Na<sub>2</sub>C<sub>2</sub>O<sub>4</sub> (P-1, No. 2) by HSE06 hybrid DFT => formation energy from the elements -1.57 eV per atom; vs expt.: Na2C2O4 (P21/c): formation enthalpy -1318 kJ/mol (298 K)